## CsYO2 (R-3m, #166)
r²SCAN results
net magnetization: 0.0 μ_B/atom

## BaB2S4 (I422, #97)
r²SCAN results
net magnetization: 0.0 μ_B/atom

## Pd2PtH2 (I-4m2, #119)
GGA-PBEsol results
net magnetization: 0.0 μ_B/atom

## MnSbTe2Br (P3m1, #156)
r2SCAN+rVV10 results
net magnetization: 0.0 μ_B/atom

## LiZnNb3O9 (Cc, #9)
r²SCAN results
net magnetization: 0.0 μ_B/atom

## La3O4Br (Cm, #8)
r²SCAN results
net magnetization: 0.0 μ_B/atom

## KPO3 (Pnma, #62)
r²SCAN results
net magnetization: 0.0 μ_B/atom

## CaB6 (Pm-3m, #221)
HSE results
net magnetization: 0.0 μ_B/atom

## LiNdTi2O6 (R3, #146)
r²SCAN results
remark: 4f moments left out
net magnetization: 0.0 μ_B/atom

## S4Cl (Imm2, #44)
r2SCAN+rVV10 results
net magnetization: 0.0 μ_B/atom

## pyrochlore Ca2Nb2O7
r²SCAN results
net magnetization: 0.0 μ_B/atom

## SnPSeS2 (Pc, #7)
r2SCAN+rVV10 results
net magnetization: 0.0 μ_B/atom